At the the RPA on the rivals' mixture (on r2SCAN's orbitals) level, hexagonal HfWC2 in P63/mmc shows a ΔE_RPA relative to the competing phase mixture of 45 meV atom⁻¹.
According to the RPA on the rivals' mixture (on r2SCAN's orbitals), tetragonal Li2Zn5TiS8 in P-4 has a ΔE_RPA relative to the competing phase mixture of 89 meV atom⁻¹.
According to the RPA on the rivals' mixture (on r2SCAN's orbitals), BaSiC3 in P6/mmm has a ΔE_RPA relative to the competing phase mixture of 42 meV atom⁻¹.
According to the RPA on the rivals' mixture (on r2SCAN's orbitals), LiSrScN2 in P21/c has a ΔE_RPA relative to the competing phase mixture of 61 meV atom⁻¹.
According to the RPA on the rivals' mixture (on r2SCAN's orbitals), trigonal InHf3S6 in P-31m has a ΔE_RPA relative to the competing phase mixture of 50 meV atom⁻¹.
At the the RPA on the rivals' mixture (on r2SCAN's orbitals) level, monoclinic LaGa6 in C2/m shows a ΔE_RPA relative to the competing phase mixture of -28 meV atom⁻¹.
According to the RPA on the rivals' mixture (on r2SCAN's orbitals), monoclinic FeNiP6 in C2/m has a ΔE_RPA relative to the competing phase mixture of -15 meV atom⁻¹.
At the the RPA on the rivals' mixture (on r2SCAN's orbitals) level, orthorhombic TbErBr3 in Pbam shows a ΔE_RPA relative to the competing phase mixture of 15 meV atom⁻¹.
According to the RPA on the rivals' mixture (on r2SCAN's orbitals), orthorhombic Ba3ZnO4 in Cmm2 has a ΔE_RPA relative to the competing phase mixture of 103 meV atom⁻¹.
According to the RPA on the rivals' mixture (on r2SCAN's orbitals), ThCN in C2/m has a ΔE_RPA relative to the competing phase mixture of 16 meV atom⁻¹.
According to the RPA on the rivals' mixture (on r2SCAN's orbitals), hexagonal YRh5 in P6/mmm has a ΔE_RPA relative to the competing phase mixture of 134 meV atom⁻¹.
At the the RPA on the rivals' mixture (on r2SCAN's orbitals) level, Sr2ScW2N6 in I4/mmm shows a ΔE_RPA relative to the competing phase mixture of 62 meV atom⁻¹.